crystal	space group	method	result
Cs2CuMnS4	Fddd	r2SCAN+rVV10	average net Bader charge per Cs atom 0.83 e; average net Bader charge per Cu atom 0.56 e; average net Bader charge per Mn atom 1.17 e; average net Bader charge per S atom -0.85 e
Sr2Cu3O4Cl2	I4/mmm	r2SCAN+U	average net Bader charge per Sr atom 1.63 e; average net Bader charge per Cu atom 1.13 e; average net Bader charge per O atom -1.25 e; average net Bader charge per Cl atom -0.83 e
Sr2Ni3AgAs4	P-4m2	DFT (r2SCAN)	average net Bader charge per Sr atom 1.40 e; average net Bader charge per Ni atom -0.06 e; average net Bader charge per Ag atom -0.08 e; average net Bader charge per As atom -0.63 e
BaLa2Ga6	P6/mmm	DFT (r2SCAN)	average net Bader charge per Ba atom 1.20 e; average net Bader charge per La atom 1.48 e; average net Bader charge per Ga atom -0.69 e
FrCOF3	P21/c	DFT (r2SCAN)	average net Bader charge per Fr atom 0.96 e; average net Bader charge per C atom 2.43 e; average net Bader charge per O atom -1.35 e; average net Bader charge per F atom -0.68 e
AgPbSbS3	P21/c	DFT (r2SCAN)	average net Bader charge per Ag atom 0.45 e; average net Bader charge per Pb atom 1.10 e; average net Bader charge per Sb atom 1.16 e; average net Bader charge per S atom -0.90 e
ordered CsI0.5Br0.5	R-3m	r2SCAN+rVV10	average net Bader charge per Cs atom 0.82 e; average net Bader charge per I atom -0.81 e; average net Bader charge per Br atom -0.84 e
Au3GeBi	Imma	DFT (r2SCAN)	average net Bader charge per Au atom -0.38 e; average net Bader charge per Ge atom 0.53 e; average net Bader charge per Bi atom 0.60 e
CaIrInGa	Cmc21	DFT (r2SCAN)	average net Bader charge per Ca atom 1.39 e; average net Bader charge per Ir atom -1.60 e; average net Bader charge per In atom 0.12 e; average net Bader charge per Ga atom 0.10 e
Ca2Ag3InGa4	P-4m2	DFT (r2SCAN)	average net Bader charge per Ca atom 1.43 e; average net Bader charge per Ag atom -0.72 e; average net Bader charge per In atom -0.01 e; average net Bader charge per Ga atom -0.17 e
YFeSbO6	P312	r2SCAN+U	average net Bader charge per Y atom 2.35 e; average net Bader charge per Fe atom 1.99 e; average net Bader charge per Sb atom 3.07 e; average net Bader charge per O atom -1.24 e
Rh2Cu3Zn3	Pmmm	DFT (r2SCAN)	average net Bader charge per Rh atom -0.54 e; average net Bader charge per Cu atom 0.02 e; average net Bader charge per Zn atom 0.34 e